trigonal ordered Ga0.5Al2.5N2As [No. 156], (0001) biaxial strain, ε = +3% by GGA-PBE → cell length a 3.501 angstrom, c 16.89 angstrom, crystal density 3.803 g/cc, mean nearest-neighbour distance 2.016 angstrom, shortest As–X distance (X in the first shell) 2.337 angstrom, maximum first-shell As–neighbour separation r_max 2.495 angstrom
orthorhombic ordered InP0.25As0.5Sb0.25 [No. 38] by GGA-PBE → cell length a 4.415 angstrom, cell length b 8.846 angstrom, c 12.49 angstrom, crystal density 5.188 g/cc, mean nearest-neighbour distance 2.657 angstrom
trigonal Ni2PtPdCo2 [No. 156] by GGA-PBEsol → cell length a 2.607 angstrom, c 12.42 angstrom, crystal density 12.20 g/cc, mean nearest-neighbour distance 2.478 angstrom, shortest Pt–X distance (X in the first shell) 2.607 angstrom, maximum first-shell Pt–neighbour separation r_max 2.652 angstrom
trigonal SnSi5C6 [No. 156], -1% uniaxial deformation along [0001] by GGA-PBE → cell length a 3.181 angstrom, c 15.52 angstrom, crystal density 4.045 g/cc, mean nearest-neighbour distance 1.897 angstrom, shortest Sn–X distance (X in the first shell) 2.054 angstrom, maximum first-shell Sn–neighbour separation r_max 2.194 angstrom